DFT results

Crystal; Symmetry; System; Functional; Remark; Result
gas-phase reaction InH2(NHMe) → InH2 + NHMe; -; -; r2SCAN-D4//PBE0-D3(BJ); not checked against measurements; bond dissociation enthalpy (BDE) at 298 K 269.0 kJ/mol
In-Ga-Zn oxide (amorphous, 10:1:1 metal atomic ratio); -; "In atom (bonded to 5 O; 3.93 Å from the defect) at an O vacancy (charge +2; the missing O was bonded to 3 In and 1 Zn; nearest metals Zn at 2.3 Å, In at 2.3 Å, In at 2.4 Å, In at 2.7 Å and Zn at 3.1 Å)"; HSE06 on r2SCAN geometries; "such values missed their lab check, which had only other elements; a learned potential made the glass"; ¹¹⁵In NMR quadrupolar coupling parameter C_Q -380 MHz
amorphous InGaZnO4 of low density (5.24 g/cm³); -; "In atom (neighbours O at 2.01, 2.06, 2.06 and 2.15 Å; nearest metal Zn at 3.00 Å; 5.1 Å from the defect) at an O vacancy (charge +1; the missing O was bonded to 2 Ga and 2 Zn; nearest metals Ga at 1.7 Å, Ga at 1.9 Å, Zn at 2.5 Å, Zn at 3.3 Å and Zn at 3.7 Å)"; LAK on r2SCAN geometries; "not checked against measurements; a learned potential made the glass; the isotropic part lacks core polarization; this form is never the stable one in HSE06"; "Fermi contact term for ¹¹⁵In 146 MHz; ¹¹⁵In hyperfine coupling tensor principal component (smallest in magnitude) 140 MHz; middle eigenvalue of the In-115 hyperfine matrix (ordered by magnitude) 141 MHz; largest-magnitude principal value of the ¹¹⁵In hyperfine tensor 158 MHz"
the aqueous cleavage of the Ti-O bond of Ti(OH)3-OTi(OH)3 (a cluster model of TiO2) by water; -; 3 further explicit waters, in pure water, hydrolysis; r2SCAN-D4/SMD//B3LYP-D4; "this method missed its lab check; the change with temperature is unreliable; the metal has fewer neighbors than in many solids, so may react far more easily than its film; the metal may hold too few waters; ωB97M-V's barriers on metals are below measured ones; forms with a further bridge, which can be much lower, were left out"; "log10(k_Eyring/s⁻¹) per bond at 80 °C in pure water 5.5; log10(k_Eyring/s⁻¹) per bond at 160 °C in pure water 5.1"
Re_Ta in a-Ta36Si14N50; -; sample mean, one value per site; DFT-r2SCAN; "not checked against measurements; a learned potential made the glass; the electronic state varies in some hops; only 1 site gave a value; sites were chosen for an easy hop of the host's atom"; "ΔE‡ for the hop into a neighboring Ta vacancy 1.75 eV; vacancy-mechanism activation energy referenced to Ta self-diffusion, ΔE_m − E_b with E_b positive for attraction 1.95 eV"
amorphous HfO2 with 6.7×10¹⁴ OH/cm²; -; "reaction O-H* + Hf(NMe2)4 → O-Hf(NMe2)3* + HNMe2 (Hf(NMe2)4 = tetrakis(dimethylamido)hafnium) at a full inhibitor layer of 1,2,4-triazole (bound by triazole + OH* → C2H2N3* + H2O; 4.2 per nm²), 1.19 nm² of surface per supercell"; r2SCAN+rVV10; "not checked against measurements; one patch of a glass that a learned potential made"; "E_TS relative to the separated reactants -0.07 eV; activation barrier relative to the adsorbed state 1.26 eV; E_TS(inhibited) − E_TS(uninhibited), each at its best site 1.98 eV"
pristine β-Si3N4(0001); -; "N atom (in C3H8N; bonded to 2 C, and to Si of the surface) of the adsorbed product of the step Hf(NEtMe)4 → Hf(NEtMe)3* + NEtMe*, coverage = 0.67/nm2"; HSE06 ΔSCF on r2SCAN+rVV10 geometries; "its lab check passed, but had no case like this; the surface is metastable, as it has a lower form; the product may have lower forms"; "N 1s core ionization energy (relative to the vacuum level of the surface with no adsorbate, calibrated using one experimental peak) 403.41 eV; N 1s relative binding energy (substrate line set to zero) 0.75 eV"
a-SiO2 with OH coverage of 4.1 nm⁻²; -; "Cl atom (bonded to Nb; Cl-Nb 2.33 Å; one of 4 alike) of intact adsorbed NbCl5, coverage = 0.69/nm2"; r2SCAN on r2SCAN+rVV10 geometries; "one small patch, and a learned potential made the glass; the surface is metastable, as it has a lower form"; "Bader charge on Cl in the ground state -0.51 e; Q_Bader of Cl (final state, incl. core-hole charge) 0.08 e; Bader electron gain ΔN of the adsorbate in response to core ionization (overestimates the transferred charge) 0.07; range of initial-state Cl 2p3/2 core-level shifts among like atoms (max − min) 0.29 eV"
loss of one Br atom from adsorbed MoO2Br2 to the Mo(110) surface, leaving MoO2Br* and Br*, at an oxygen precoverage of 10.7 atoms per nm²; -; slab area 1.12 × 10⁻¹⁴ cm² per cell; optB88-vdW//rev-vdW-DF2; "the same calculation in rev-vdW-DF2 missed its lab check on clean surfaces' barriers; the layer rearranges into a higher form than its reference, and a lower one may exist; it may split as it lands; the layer has a lower arrangement that the search missed; the barrier may be too high, as the path starts above the reactants' lowest state"; transition-state energy relative to the adsorbed reactant 0.64 eV
triclinic ordered Hf0.5Zr0.5O2; P-1; Si_Hf defect, ordered phase of the alloy; DFT-HSE06; "the carriers may be the host's own; a charge may not be stable; the host's gap may be too narrow"; "transition level ε(+4/+2) measured from the VBM 0.59 eV; transition level ε(+4/+2) measured down from the CBM 4.86 eV; transition level ε(+2/0) measured from the VBM 1.22 eV; transition level ε(+2/0) measured down from the CBM 4.23 eV"
IrTe2; P-3m1; r2SCAN structure; DFT-PBEsol; without dispersion, so weakly bound layers or chains may lie too far apart; average Fermi velocity 6.23 ×10⁵ m/s
sapphire (Al2O3); -; C_Al defect, charge 0, spin 1/2, about C3 symmetry, nucleus: O with 1 C at 1.40 Å and 3 Al at 1.95 to 2.19 Å, 1.4 Å from the atom with the most spin, mean of 3 alike; r2SCAN on HSE06 geometries; in a test radical the isotropic part was over 25% off the all-electron value; "isotropic hyperfine parameter a for ¹⁷O -41.2 MHz; ¹⁷O axial hyperfine parameter b with A∥ = a + 2b -11.8 MHz"
cubic diamond (C); -; Mg_C-As_C, most stable geometry for each charge state; DD-r2SCAN; -; "relaxation volume for q = -1, E_F at the VBM 19.8 Å³; defect relaxation volume in charge state -1 at E_F = E_CBM 18.9 Å³; change in formation energy per unit tensile biaxial strain in the (001) plane for charge state -1 with the Fermi level at the valence band maximum -1035 meV/%; rate of change of the formation energy with uniaxial-stress tensile strain along [110], q = -1, Fermi energy at the valence band edge, lowest value over orientations -621 meV/%; max. dE_f/dε over orientations (uniaxial stress ∥ [110], tensile ε > 0, q = -1, E_F = E_VBM) -404 meV/%"
Ru(0001) slab with an ordered (2×2) overlayer of O adatoms in threefold hcp positions (¼ monolayer); -; "surface Ru atom (bonded to 9 Ru, and to N of the adsorbate; 1.1 Å below the adsorbate-free surface's top heavy atom) beside the adsorbed product of the step SiMe3(NMe2) → SiMe3* + NMe2*, coverage = 0.99/nm2"; PBEsol ΔSCF on r2SCAN+rVV10 geometries; "its lab check passed, but had no case like this; the product may have lower forms"; "binding energy of the Ru 3d5/2 photoemission line (zero at the Fermi level, calibrated using one measured line) 279.92 eV; Ru 3d5/2 relative binding energy (substrate line set to zero) -0.07 eV"
MgAl2O4 spinel; Fd-3m; Cr on Mg's site; DFT-HSE06; this method missed its lab check on levels; free-to-bound emission linewidth at 300 K (hole capture in charge state 0) 0.82 eV
initially bare TiN(100), then modified (N replaced by 2 O: 8.4 per nm²); -; recoil ejection of O from the surface, 0.71 nm² slab at 0 K, outermost O with 2 bonds to substrate Ti, launched at 11.01 eV along the outward normal, single run; r2SCAN molecular dynamics; -; pull-back force on O at 57.23 fs 0.35 eV/Å
Cl⁻ + GeOCl⁺ ion-pair channel of gas-phase GeOCl2 under electron impact; -; -; B2GP-PLYP-D3(BJ)//ωB97X-D3(BJ); not checked against measurements; 0 K thermochemical limit for the reaction 9.16 eV
O-deficient orthorhombic Pca2_1 Hf0.5Zr0.5O2 with uncompensated vacancies on 1.56% of the O sites; -; (001) film, 0% biaxial strain, Hf16Zr16O63 SQS cell, single domain, axis 1 = long axis, axis 3 ∥ P (fluorite reference); r2SCAN+rVV10; -; "clamped-ion term e33^(0) 0.65 C/m2; e33^int -2.33 C/m2; C33 (clamped-ion) 430 GPa"
cubic SiC; F-43m; recoil event initiated on the carbon sublattice, E_PKA = 20.6 eV, single run, coordination 4 Si, 184-atom box, 0 K, recoil angle ≈3° to [111] and 68° to a PKA-to-neighbor bond vector, impact parameter b = 1.6 Å for Si 3.2 Å ahead; RPBE on r2SCAN geometries; not checked against measurements; excess energy of the relaxed damaged cell over the undamaged cell 5.98 eV
diffusion of the Mo self-interstitial along the (112)[1-10] symmetric tilt grain boundary in C11b MoSi2; -; -; RPBE; "not checked against measurements; a path might leave an antisite behind"; "barrier height for diffusive migration along [11-1] 2.59 eV; minimum migration barrier over directions, relative to the bulk value 0.94 eV; migration barrier in the easiest direction minus the bulk's, plus the segregation energy -4.72 eV"
adsorbed CH2CHCCH on the Si-terminated (011) facet of IrSi (axes chosen so that b < a < c); -; -; optB88-vdW//rev-vdW-DF2; the same calculation in rev-vdW-DF2 missed its lab check; "adsorption energy ΔE_ads (exothermic negative) -2.54 eV; ΔE_form (ref. CH4(g) and H2(g)) 4.26 eV"
non-crystalline In-Zn oxide of metal composition In:Zn = 1:1; -; "In atom (neighbours O at 2.00, 2.11, 2.20 and 2.23 Å; H at 1.84 Å; nearest metal Zn at 3.17 Å; 1.84 Å from the defect) at an O vacancy holding two H (charge +2; as one H on metal and a hydroxyl; the missing O was bonded to 4 In; nearest metals In at 1.9 Å, In at 2.2 Å, In at 2.3 Å, In at 2.3 Å and Zn at 3.5 Å)"; r2SCAN ΔSCF; "not checked against measurements; a learned potential made the glass; without the cell's charged background, about 0.2 eV higher per unit of positive charge"; ΔBE(In 3d) relative to the In mean in the defect-free film 0.32 eV
SiHI(ads) on Si-terminated WSi2(112), tetragonal phase; -; -; rev-vdW-DF2; -; "shortest Si-Si bond length at the adsorbate/surface interface 2.27 Å; smallest bond length between Si of the adsorbate and W of the surface 2.56 Å; silicon–hydrogen bond length in the adsorbate 1.50 Å; silicon–iodine bond length in the adsorbate 2.51 Å"
MgCl⁺ + OH + 2e⁻ channel in electron ionization of gas-phase MgCl(OH); -; -; PBE0-D3(BJ)//ωB97X-D3(BJ); not checked against measurements; 0 K thermochemical limit for the reaction 12.20 eV
wurtzite GaN; P63mc; B on Ga's site, charge 0, C3v symmetry, local vibrational mode: the 3rd highest of 4, 2-fold degenerate, in a phonon gap; PBEsol at r2SCAN's lattice; its lab check passed, but had no case like this; harmonic vibrational frequency 443 cm-1
added nitrogen atom in amorphous Ta4N5; -; in one cell, at the most stable site, with nearby atoms Ta 1.98, Ta 2.04, Ta 2.26, Ta 2.27, Ta 2.33 Å away, without zero-point energy; RPBE on rescaled r2SCAN geometries; "not checked against measurements; a learned potential made the glass"; energy of solution per solute atom at the most favorable site with respect to gas-phase N2 -1.28 eV
C on O's site in free-standing monolayer SnO; -; -; r2SCAN+rVV10+SOC; such values missed their lab check; "transition level ε(0/-1) measured from the VBM 1.50 eV; transition level ε(0/-1) measured down from the CBM 1.91 eV; ε(0/-1) − E_vac -4.36 eV; transition level ε(-1/-2) measured from the VBM 2.79 eV; transition level ε(-1/-2) measured down from the CBM 0.62 eV; ε(-1/-2) − E_vac -3.07 eV"
wurtzite AlN; -; Mn_Al defect, q = -1, 5 unpaired spins; DFT-HSE06; -; "Mn–N distance to the 3 nearest N neighbors 2.05 Å; spring constant along the Mn–N axis for each of the 3 nearest N atoms 7.2 eV/Å²; Mn–N distance (4th nearest N atom) 2.07 Å; spring constant along the line from manganese to the 4th closest nitrogen atom 5.8 eV/Å²"
(100)-oriented Si0.5Ge0.5 in the 2×1 dimer reconstruction with one chemisorbed H at every dimer atom; -; "surface Si atom (bonded to 2 Si and Ge, and to O of the adsorbate; 1.3 Å below the adsorbate-free surface's top heavy atom) beside adsorbed atomic O, coverage = 0.82/nm2"; PBEsol ΔSCF on r2SCAN+rVV10 geometries; "one random arrangement of the alloy; a bond of the surface opens"; "Si 2p3/2 core ionization energy (relative to the vacuum level of the surface with no adsorbate, calibrated using one experimental peak) 104.83 eV; Si 2p3/2 relative binding energy (substrate line set to zero) 0.75 eV"
F occupying the oxygen site in amorphous 1:4:1 In-Ga-Zn oxide; -; in place of an O atom that was bonded to Ga at 1.81 and 1.91 Å and In at 2.12 Å, Fermi level at the bottom of the conduction band, with 1/2 F2 and 1/2 O2 as references; HISS; "a learned potential made the glass; not checked against measurements; one site in one model"; "formation energy in charge state +1 -0.63 eV; formation energy in charge state -1 0.65 eV"
undercoordinated In with one dangling bond, two bonds to P and one to O near the interface of Al2O3-capped, In-terminated InP(001); -; 0.3 Å from interface 2 on the InP side, bottom cation-terminated InP(001) surface in contact with Al2O3; DFT-HSE06; "one site in one model; one charge is only metastable; the defect moves or rebonds away from this site; this method failed its lab check on Si and SiC; includes rebonding"; ΔQ (+1/-1) 24.2 amu^½ Å
amorphous In-Ga-Zn oxide (In:Ga:Zn = 4:1:1); -; "In atom (neighbours O at 2.13, 2.14, 2.16 and 2.17 Å; H at 1.84 Å; nearest metal In at 3.17 Å; 1.84 Å from the defect) at an O vacancy holding two H (charge 0; as two H on metals; the missing O was bonded to 4 In; nearest metals In at 2.2 Å, In at 2.2 Å, In at 2.2 Å, In at 2.3 Å and In at 3.7 Å)"; LAK on r2SCAN geometries; "such values missed their lab check, which had only other elements; a learned potential made the glass; includes a lasting rearrangement of the glass"; "¹¹⁵In NMR quadrupolar coupling parameter C_Q 256 MHz; quadrupolar asymmetry 0.56"